compound  space group  system  method  remark  result
MgHg2Zn2Te5(100) surface  I-4m2, #119  6.7 Å film  DFT-PBEsol  -  ionization potential 4.94 eV
martensitic NbCo2Sn  -  neutral Nb vacancy (14-fold site), 32-atom cell, from the pure elements  DFT-HSE06  doubtful: it includes the strain energy of another functional's geometry  ΔEf -0.64 eV
β-TiCu4(100) surface  -  4.5 Å film  DFT-PBEsol  -  γ_surf 1.83 J/m2
NaAlI4(100) surface  I-4, #82  17.8 Å film  DFT (LDA)  -  calculated lowest direct bandgap 3.614 eV
ZrVS4(010) surface  Pc, #7  6.0 Å film  HSE03  -  electron affinity (EA) 5.24 eV
W2Rh9Ga  P4/mmm, #123  substitutional Zr on the W site, 1 in 8  DFT-r2SCAN  -  N(E) within ~0.4 eV of EF 0.666 states/eV per atom
ZrPdNiSn  F-43m, #216  neutral Ni-on-Sn antisite, 32-atom cell, from the pure elements  SevenNet-0 (machine-learned potential)  -  ΔEf 0.60 eV
MoNiB2(010) surface  P2_1/m, #11  12.1 Å film  DFT-HSE06  doubtful: it includes the strain energy of another functional's geometry  γ_surf 3.39 J/m2
MgHf3N  R-3m  -  DFT-HSE06  -  calculated band-gap energy 0.00 eV
DySI  Pmmn  sheet, 1 layer  r²SCAN+D3(BJ)  not the ground state  ionization potential 6.69 eV
GaAl4AsSb4  Imm2  (100) surface, 8.6 Å film  DFT-r2SCAN  -  calculated lowest direct bandgap 1.150 eV
YSc2Ni3  P4/mmm, #123  -  PET-OMat-S (machine-learned potential)  -  wavenumber of the lowest-lying optical phonon at the Brillouin zone centre (negative if imaginary) 77.39 cm^-1
La5CuBi3  P6_3/mcm, #193  substitutional Co on the Cu site, 1 in 4  BLYP  -  highest spin moment of any atom 0.004 μ_B
V3Se4(010) surface  C2/m, #12  8.3 Å film  DFT-r2SCAN  not the ground state; doubtful: this method may have relaxed the cell to another structure than the given one  net magnetization 0.94 μB/atom
BaSrRhGe  R3m, #160  substitutional Ca on the Sr site, 1 in 7  DFT-HSE06  -  N(E) within ~0.4 eV of EF 0.770 states/eV per atom
Ti2ZrCoRh2  I4mm, #107  -  HSE12  -  net magnetization 0.06 μB/atom